amorphous SiO2 with 4.1 OH per nm², reaction O-H* + HfCl4 → O-HfCl3* + HCl at a full inhibitor layer of butyltrihydroxysilane (bound by Si(nBu)(OH)3 + H* → SiC4H11O2* + H2O; 2.8 per nm²), less one molecule per cell,, 1.45 nm² cell, gas at 10 Pa by transition-state theory on HSE06-D3(BJ)//r²SCAN+rVV10 (remark: not checked against measurements; one patch of a glass that a learned potential made; the slab has a lower form; with estimated vibrations) -> Arrhenius activation energy for desorption of the gaseous product at 250 °C 0.34 eV, log10 of the first-order rate constant for desorption of the gaseous product in s⁻¹ at 250 °C 12.4